Simulation summary

Sr2CrWO6 in #139 by r²SCAN+U → lead of parallel spins with both orders on one structure -95.6 meV per magnetic atom, change of the lead of parallel spins for each 1% more volume 3.84 meV per magnetic atom, size of the moments with parallel spins over that in the opposed order 1.03, excess volume of parallel spins over the opposed order 0.54 %, share of the antiparallel order's lead that 1% more volume takes away 4.0 %, lead of the antiparallel order, with both orders on one structure 96 meV per magnetic atom
MnNiBi in #129 by DFT-r2SCAN → largest atomic moment 4.02 μB, magnetisation 0.94 T, size of the spin polarisation at Fermi level 19 %, lead of parallel spins over the best other order 63 meV per magnetic atom